{"formula": "Ag 6-atom cluster on α-cristobalite SiO₂(101) with 4.9 F per square nanometre", "case": "adsorbed without reacting with the surface", "xc": "r2SCAN+rVV10", "remark": "this method missed its lab check", "energy of the heaped or upright form less the flat-lying form [eV]": 0.16}
{"formula": "Co_2/ML-MoSe₂ (ML = monolayer)", "case": "adsorbed without reacting with the surface", "xc": "rev-vdW-DF2", "remark": "the same calculation in r2SCAN+rVV10 missed its lab check; an atom lies within the surface; rests on an intact structure that is metastable against reacting with the surface; the flat form isn't level", "energy of the heaped or upright form less the flat-lying form [eV]": 0.66}
{"formula": "Cu2 supported on (2×1)-reconstructed Si₀.₅Ge₀.₅(100) with a single H bonded to each atom of every surface dimer", "case": "adsorbed without reacting with the surface", "xc": "r2SCAN+rVV10", "remark": "this method missed its lab check; an atom lies within the surface; rests on an intact structure that is metastable against reacting with the surface", "energy of the heaped or upright form less the flat-lying form [eV]": 0.37}
{"formula": "a 4-atom Mo cluster on bare β-Si3N4(0001)", "case": "unreacted with the surface", "xc": "HSE06+D3(BJ)//r2SCAN+rVV10", "remark": "the same calculation in r2SCAN+rVV10 missed its lab check; an atom lies within the surface; the surface is metastable, as it has a lower form; the flat form isn't level", "energy of the heaped or upright form less the flat-lying form [eV]": -0.10}
{"formula": "a 5-atom Au cluster on hydroxylated α-Al2O3(0001), with 15.3 bridging OH per nm²", "case": "unreacted with the surface", "xc": "rev-vdW-DF2", "remark": "the same calculation in r2SCAN+rVV10 missed its lab check; a larger cell may hold a lower, longer shape; the flat form isn't level", "energy of the heaped or upright form less the flat-lying form [eV]": -0.52}
{"formula": "Rh_2/ML-MoTe₂ (ML = monolayer)", "case": "adsorbed without reacting with the surface", "xc": "GGA-PBEsol", "remark": "the same calculation in r2SCAN+rVV10 missed its lab check; an atom lies within the surface; a much lower form may have been missed", "energy of the heaped or upright form less the flat-lying form [eV]": -1.03}
{"formula": "4-atom W cluster on bare WC(0001), ending in W", "case": "adsorbed without reacting with the surface", "xc": "r2SCAN+rVV10", "remark": "this method missed its lab check; the program warned about an electronic state", "energy of the heaped or upright form less the flat-lying form [eV]": 1.69}
{"formula": "2-atom Sb cluster on CH₃-covered Si(111) with full coverage of one CH₃ on each top-layer Si atom", "case": "adsorbed without reacting with the surface", "xc": "HSE06+D3(BJ)//r2SCAN+rVV10", "remark": "the same calculation in r2SCAN+rVV10 missed its lab check", "energy of the heaped or upright form less the flat-lying form [eV]": 0.10}
{"formula": "Au cluster with 4 atoms on Al(111)", "case": "adsorbed without reacting with the surface", "xc": "GGA-PBEsol", "remark": "the same calculation in r2SCAN+rVV10 missed its lab check; a larger cell may hold a lower, longer shape", "energy of the heaped or upright form less the flat-lying form [eV]": 0.83}
{"formula": "2-atom Rh cluster on the bare RuO₂(110) surface", "case": "adsorbed without reacting with the surface", "xc": "RPBE", "remark": "the same calculation in r2SCAN+rVV10 missed its lab check; the slab's magnetism may be an artefact", "energy of the heaped or upright form less the flat-lying form [eV]": 1.30}
{"formula": "a 4-atom Rh cluster on bare wurtzite ZnO(10-10)", "case": "unreacted with the surface", "xc": "GGA-PBEsol", "remark": "the same calculation in r2SCAN+rVV10 missed its lab check; its magnetic state differs between methods; the flat form isn't level", "energy of the heaped or upright form less the flat-lying form [eV]": -0.28}
{"formula": "a 6-atom W cluster on bare monoclinic HfO2(-111)", "case": "unreacted with the surface", "xc": "GGA-PBEsol", "remark": "the same calculation in r2SCAN+rVV10 missed its lab check", "energy of the heaped or upright form less the flat-lying form [eV]": -1.51}
{"formula": "a 6-atom Au cluster on Cu(111)", "case": "unreacted with the surface", "xc": "RPBE", "remark": "the same calculation in r2SCAN+rVV10 missed its lab check; a larger cell may hold a lower, longer shape", "energy of the heaped or upright form less the flat-lying form [eV]": 0.27}
{"formula": "Nb_5/ML-WSe₂ (ML = monolayer)", "case": "adsorbed without reacting with the surface", "xc": "GGA-PBEsol", "remark": "the same calculation in r2SCAN+rVV10 missed its lab check; the program warned about an electronic state", "energy of the heaped or upright form less the flat-lying form [eV]": -1.87}
{"formula": "5-atom Au cluster on TiN(111) capped by 1 ML NH occupying the N sites of the following layer", "case": "adsorbed without reacting with the surface", "xc": "RPBE", "remark": "the same calculation in r2SCAN+rVV10 missed its lab check; a larger cell may hold a lower, longer shape; an idealized termination", "energy of the heaped or upright form less the flat-lying form [eV]": 0.79}
{"formula": "Ir_3/TiO₂(110) (rutile, clean surface)", "case": "adsorbed without reacting with the surface", "xc": "GGA-PBEsol", "remark": "the same calculation in r2SCAN+rVV10 missed its lab check; depends on the slab's thickness", "energy of the heaped or upright form less the flat-lying form [eV]": 0.19}
{"formula": "3-atom Cu cluster on the bare NiAl(110) surface", "case": "adsorbed without reacting with the surface", "xc": "r2SCAN+rVV10", "remark": "this method missed its lab check", "energy of the heaped or upright form less the flat-lying form [eV]": 1.13}
{"formula": "a 3-atom Al cluster on bare GaN(10-10)", "case": "unreacted with the surface", "xc": "rev-vdW-DF2", "remark": "the same calculation in r2SCAN+rVV10 missed its lab check", "energy of the heaped or upright form less the flat-lying form [eV]": 1.11}
{"formula": "adsorbed silver cluster of 5 atoms on the clean Ta-terminated θ-TaN(0001) surface", "case": "adsorbed without reacting with the surface", "xc": "RPBE", "remark": "the same calculation in r2SCAN+rVV10 missed its lab check", "energy of the heaped or upright form less the flat-lying form [eV]": 0.79}
{"formula": "6-atom W cluster on the bare AlN(101̄0) surface", "case": "adsorbed without reacting with the surface", "xc": "GGA-PBEsol", "remark": "the same calculation in r2SCAN+rVV10 missed its lab check; a larger cell may hold a lower, longer shape; the flat form isn't level", "energy of the heaped or upright form less the flat-lying form [eV]": 0.16}
{"formula": "a 3-atom Ir cluster on Ru(0001)", "case": "unreacted with the surface", "xc": "r2SCAN+rVV10", "remark": "this method missed its lab check", "energy of the heaped or upright form less the flat-lying form [eV]": 1.80}
{"formula": "a 6-atom Ru cluster on bare MgO(100)", "case": "unreacted with the surface", "xc": "r2SCAN+rVV10", "remark": "this method missed its lab check; the flat form isn't level", "energy of the heaped or upright form less the flat-lying form [eV]": -2.42}
{"formula": "a 2-atom Ru cluster on monolayer MoS2", "case": "unreacted with the surface", "xc": "rev-vdW-DF2", "remark": "the same calculation in r2SCAN+rVV10 missed its lab check; a much lower form may have been missed; rests on an intact structure that is metastable against reacting with the surface", "energy of the heaped or upright form less the flat-lying form [eV]": 2.05}
{"formula": "2-atom Ir cluster on the bare TaC(100) surface", "case": "adsorbed without reacting with the surface", "xc": "r2SCAN+rVV10", "remark": "this method missed its lab check", "energy of the heaped or upright form less the flat-lying form [eV]": 2.73}